Simulation summary

Task: estimate the GGA-PBE result for the tetragonal strontium nickel molybdate (100) surface (thickness t = 8.4 Å) (remark: not the ground state).
Answer: work function 4.9 eV

Task: estimate the GGA-PBE result for the TiVSi4 (110) surface (space group #22) (thickness t = 8.1 Å).
Answer: work function 4.1 eV

Task: estimate the GGA-PBEsol result for a (100)-cut slab of indium (t ≈ 8 Å, outermost In atoms replaced with Sn).
Answer: work function 4.0 eV

Task: estimate the GGA-PBEsol result for the NiAs-type PtSn (11-20) surface (thickness t = 6.2 Å).
Answer: work function 4.7 eV